Calculated properties

compound & symmetry & functional & remark & formation energy from the elements [eV/atom] \\
\hline
trigonal NaTlZn$_2$P$_2$ & P$\bar{3}$m1, No. 164 & HSE06 & - & -0.29 \\
LaPdPtGe2 & C2 & MACE-MPA-0 (machine-learned potential) & doubtful: it relaxed to a cell whose proportions differ from the given one's by over 8% & -0.89 \\
NdOI & P4/nmm & MACE-MPA-0 (machine-learned potential) & doubtful: it includes the strain energy of another functional's geometry & -2.85 \\
tetragonal Cu$_2$STe & I$\bar{4}$2d, No. 122 & LDA & doubtful: it includes the strain energy of another functional's geometry & -0.14 \\
orthorhombic TaNbMo$_2$ & Pmmm, No. 47 & HSE06 & - & -0.10 \\
tetragonal LiMnAs & P4/nmm, No. 129 & PET-OMat-S (machine-learned potential) & not the ground state & -0.31 \\
tetragonal CClN & P4/nmm, No. 129 & r²SCAN+rVV10 & - & 0.29 \\
In6NP4As & P3m1 & WC & doubtful: it includes the strain energy of another functional's geometry & -0.08 \\
ZnHfN2 & P3m1 & SCAN+rVV10 & - & -1.26 \\
cubic Pb$_3$ZnSe$_4$ & P$\bar{4}$3m, No. 215 & r2SCAN & - & -0.48 \\
tetragonal Y$_2$ScGaN$_4$ & I$\bar{4}$m2, No. 119 & RPA@r²SCAN & - & -1.38 \\
tetragonal CoFeAl & I4mm, No. 107 & PBEsol & - & -0.29 \\